[DFT (PBEsol)] CrNiTe2, (11-20) film, ~8 Å thick, outermost Te replaced by Se: work function = 4.9 eV